First-principles data

When a Ta(Ag) center in hcp Ag (substituted fraction x = 1/36) is calculated with DFT (PBEsol), the substitution energy is 1.86 eV.

When Bi substituting for Ge in GeSi6C (Amm2) (1 in 4) is calculated with r2SCAN+SOC, the substitution energy is 1.95 eV.